| formula | space group | system | method | lattice parameter a [angstrom] | c-axis length [angstrom] | ρ [g cm⁻³] | mean NN distance [angstrom] | minimum first-shell coordination distance d_min of V [angstrom] | longest V–neighbour distance in the first coordination sphere [angstrom] |
|---|---|---|---|---|---|---|---|---|---|
| TiVO4 | I-4m2 | +2.25% biaxial strain in the (110) plane | PBEsol | 3.743 | 9.583 | 4.031 | 1.918 | 1.909 | 1.942 |